When AgS (C2/c) is calculated with LDA, the electronic density of states near the Fermi level (within about 0.2 eV) is 0.381 states/eV per atom and the mean Fermi velocity ⟨vF⟩ is 5.874 10⁵ m/s.
We ran MACE-MPA-0 (machine-learned potential) on intermetallic Ta₂MoCo₉ (R3m) (+1.6% biaxial strain in the (0001) plane) and found that its volume is 12.2 A^3/atom.
We ran r²SCAN on B1 ZrN and found that its electronic density of states near the Fermi level (within about 0.2 eV) is 0.324 states/eV per atom and its mean Fermi velocity ⟨vF⟩ is 10.49 10⁵ m/s.
We ran PBEsol on Ga₂AlInAsSb₃ (Cm) and found that its a is 14.37 Å, its lattice constant b is 4.314 Å, its c is 7.485 Å, its D_calc is 5.243 g cm⁻³, its nearest-neighbor distance averaged over all atoms is 2.583 Å and its angle between the a and c axes of the conventional cell is 100.0 deg.
We ran PBE+D3(BJ) on TaReS₂Se₂ (P6̄m2) and found that its ΔEf is -0.69 eV atom⁻¹.
When 2H delafossite CuGaO₂ (+1.6% biaxial strain in the (0001) plane, other dimensions held) is calculated with AM05, the lowest zone-centre optic mode frequency (negative when imaginary) is 42.14 1/cm.
We ran r²SCAN on a two-dimensional crystal of tungsten sulfide WS₂ and found that its electron affinity is 4.03 eV.
When Al3PAsSb (P3m1) (-3% biaxial strain in the (0001) plane) is calculated with PET-MAD-S 1.6 (machine-learned potential), the strain energy Es is 19.63 meV atom⁻¹ and the average of the two in-plane principal stresses (tension taken as positive) is -4.530 GPa.